Ti6IrGe (space group Pm-3) | r²SCAN (remark: the magnetic order is undecided) | largest atomic moment: 0.09 μB | magnetisation: 0.07 T | size of the spin polarisation at Fermi level: 6 % | lead of parallel spins over the best other order: 0.0 meV per magnetic atom